DFT results

Within r2SCAN meta-GGA, the hexagonal HfGa(11-20) surface (space group P-6m2) (7.8 Å thick layer) is found to have a density of states within about 0.2 eV of the Fermi level of 0.748 states/eV per atom.